Calculations on the (11-20) facet of Ga4BAs3Sb2 [R3m] (film thickness 4.0 Å) with HISS yield an electron affinity of 3.57 eV. With rMS-RPBEl, we obtain for the (100) facet of ordered Si0.5Ge0.5 [Pnnm] (film thickness: 11.1 Å, termination: H) an electron affinity of 3.39 eV. Calculations on the (10-11) facet of ilmenite-type zinc metastannate (film thickness 13.1 Å) with HISS yield an electron affinity of 4.64 eV. Calculations on the (101) surface of Cs2SeF4Cl2 [I4/m] (17.4 Å film) with DFT-HSE06 yield an electron affinity of 2.68 eV. Calculations on a two-dimensional structure of MoTlOCl4 [C2] (1 ML) with rVV10 yield an electron affinity of 5.69 eV. Calculations on the (010) surface of Cd2Zn3Se2Te3 [Cm] (6.4 Å film) with DFT-HSE06 yield an electron affinity of 3.44 eV. Calculations on the (110) facet of BaCaHgBi2 intermetallic [Cmc21] (film thickness 9.4 Å) with vdW-DF-cx yield an electron affinity of 3.55 eV. With PBEsol+D3(BJ), we obtain for the (11-20) facet of SrBeAsH [P3m1] (film thickness 4.0 Å) an electron affinity of 2.59 eV. Calculations on the (001) surface of scheelite-type CsTcO4 [I41/a] (7.0 Å film) with HLE16 yield an electron affinity of 5.42 eV. With r2SCAN+rVV10, we obtain for the (010) facet of bismuth orthovanadate [Pbcn] (film thickness 11.9 Å) an electron affinity of 4.84 eV. With DFT-r2SCAN, we obtain for the (100) surface of MgAg2SiTe4 [I-42m] (12.6 Å film) an electron affinity of 4.80 eV. With HSE12s, we obtain for the (001) facet of copper(II) tantalate [P-1] (film thickness 17.8 Å) (remark: not the ground state) an electron affinity of 1.91 eV. Calculations on the (101) facet of LaRhAsF [P4/nmm] (film thickness 3.6 Å) with DFT-PBEsol yield an electron affinity of 3.51 eV. Calculations on the (001) facet of zinc tungstate [P21/c] (film thickness 7.7 Å) with vdW-DF3-opt1 yield an electron affinity of 5.14 eV. Calculations on the (010) facet of Al2GaP2As [Imm2] (film thickness 5.9 Å) with DFT-r2SCAN yield an electron affinity of 5.01 eV. With DFT-PBEsol, we obtain for the (11-20) facet of Cd3Zn2Se2Te3 [R3m] (film thickness 8.7 Å) an electron affinity of 3.97 eV. Calculations on the (100) facet of Cs2ReFBr5 [I4mm] (film thickness 7.5 Å) with DFT-r2SCAN (remark: not the ground state) yield an electron affinity of 4.10 eV. With r2SCAN+D3(BJ), we obtain for the (010) facet of CdSiPAs [Cc] (film thickness 4.1 Å) an electron affinity of 4.33 eV. Calculations on the (010) facet of barium magnesium oxide (BaMgO2) [Pnma] (film thickness 6.9 Å) with HISS (remark: doubtful: the cells may differ in a second way, such as a distortion that only some of them made, so their differences needn't come from the stated change) yield an electron affinity of 2.15 eV. Calculations on the (010) surface of AuAsTe [Cm] (6.0 Å film) with DFT-r2SCAN yield an electron affinity of 4.94 eV. Calculations on the (100) surface of ThCl4 [I41/a] (12.9 Å film) with DFT-PBEsol yield an electron affinity of 4.36 eV. With TASK, we obtain for a two-dimensional structure of YPSe4 an electron affinity of 3.96 eV. Calculations on the (010) facet of CsSnFBr2 [P21/m] (film thickness 10.9 Å) with HISS+SOC yield an electron affinity of 2.41 eV. With DFT-HSE06, we obtain for the (001) surface of ScSbO4 [P21/c] (7.9 Å film) an electron affinity of 4.00 eV. With HSE12, we obtain for a two-dimensional structure of titanium tin platinum selenide (TiSn2Pt2Se10) an electron affinity of 5.19 eV. With r2SCAN+SOC, we obtain for the (100) surface of CaMgBi [I4/mmm] (4.5 Å film) an electron affinity of 3.24 eV. Calculations on the (001) facet of scheelite europium vanadate (film thickness 8.5 Å) with DFT-HSE06 yield an electron affinity of 5.45 eV. With DFT-HSE06, we obtain for the (11-20) facet of B5SbAs4 [R3m] (film thickness 6.9 Å) an electron affinity of 4.46 eV. With HSE03, we obtain for a two-dimensional structure of manganese cobalt oxide (Mn2CoO6) [P-31m] (N = 2 layers) (remark: doubtful) an electron affinity of 6.90 eV. With optB88-vdW, we obtain for the (100) facet of strontium peroxide [Immm] (film thickness 6.3 Å) an electron affinity of 1.58 eV. Calculations on a (100) film of RbCaSb (about 11 Å thick, with Ba for the outermost Ca) with DFT-r2SCAN yield an electron affinity of 1.54 eV. With DFT (LDA), we obtain for a two-dimensional structure of calcium cadmium iodide (Ca2CdI6) [C2/m] (N = 2 layers) an electron affinity of 4.25 eV.